Calculated properties

Compound, Space group, Case, Method, Cubic forces at classical thermal displacements percent of harmonic, Four phonon percent of heat carrying phonons scattering, Tunnelling percent of conductivity
Rh(SO4)F, P-1, at 300 K, r²SCAN, 13, 22, 4
Ca2AgRuO6, "R3, no. 146", T = 600 K, r²SCAN, 27, 11, 28
Nd3Si2S8I, "C2/c, no. 15", T = 300 K, r²SCAN, 16, 10, 20
AgNi2TeO6, P1, at 600 K, r2SCAN+U, 22, 14, 15